Q: What does PBE give for HfSiC2 (Cm, monoclinic) ((001)-plane biaxial strain: -3%)?
A: The calculated Eg is 0.0 eV.